First-principles data

ZrPtS$_4$ (P$\bar{1}$)
functional: r²SCAN+D3(BJ)
hole mass (harmonic mean over directions): 0.878 m_e
energy relative to the P2/m order: -38.00 meV/atom